Calculated properties

crystal, space group, method, result
Au4Zn3Al, I4/mmm, r2SCAN, mean Bader basin volume (Au) 21.2 Å³; mean Bader basin volume (Zn) 11.3 Å³; mean Bader basin volume (Al) 6.9 Å³
Sn2ZnAu6, Cmmm, r2SCAN, mean Bader basin volume (Au) 21.6 Å³; mean Bader basin volume (Zn) 11.9 Å³; mean Bader basin volume (Sn) 19.2 Å³
IrTi, Cmcm, r2SCAN, mean Bader basin volume (Ti) 9.0 Å³; mean Bader basin volume (Ir) 21.6 Å³
SnAl2MgO6, R3, r2SCAN, mean Bader basin volume (Mg) 4.6 Å³; mean Bader basin volume (Al) 3.3 Å³; mean Bader basin volume (Sn) 9.9 Å³; mean Bader basin volume (O) 12.7 Å³